Computed values

crystal	symmetry	theory	computed smallest valence-to-conduction band gap at the same k-point [eV]
MgHg<sub>2</sub>Pb<sub>2</sub>Se<sub>5</sub>	I-4m2	evGW0@r²SCAN	1.413